Computed values

formula	space group	case	functional	remark	result
IGZO	P2/m	Sn–Zn complex (Sn_In–Zn_Ga), Ga and Zn ordered in rows, charge +1, spin 1/2, on the In site with 6 O at a mean 2.19 Å, about Cs symmetry, nucleus: In with 6 O at 2.15 to 2.25 Å, 3.14 Å from the atom with the most spin	HSE06 hybrid DFT	-	¹¹⁵In nuclear quadrupole coupling constant 193 MHz; quadrupolar asymmetry parameter ηQ 0.51; atomic spin population (Voronoi partitioning) -0.002 electrons; PAW-sphere s spin population of the atom -0.001 electrons; atomic p spin population ρp (PAW sphere) -0.001 electrons
c-indium(III) oxide	-	N–Si complex (N_O–Si_In), charge +1, spin 1/2, on the In site with 6 O at a mean 2.19 Å, about C1 symmetry, nucleus: In with 1 N at 2.12 Å and 4 O at 2.17 to 2.22 Å, 2.12 Å from the atom with the most spin	DD-PBE0 on HSE06 geometries	this charge is never the stable one; the sign means little, as η is near 1	¹¹⁵In nuclear quadrupole coupling constant 305 MHz
monoclinic HfO2	P21/c	In on Hf's site, charge 0, spin 1/2, about C1 symmetry, nucleus: In with 7 O at 2.09 to 2.49 Å, part of the defect, 2.49 Å from the atom with the most spin	r²SCAN on HSE06 geometries	a lower, rearranged state exists	¹¹⁵In nuclear quadrupole coupling constant 156 MHz; atomic spin population (Voronoi partitioning) 0.001 electrons